Calculated properties

compound; symmetry; theory; formation energy from the elements [eV/atom]
Y3Cu4Al2; C2/m; LDA; -0.36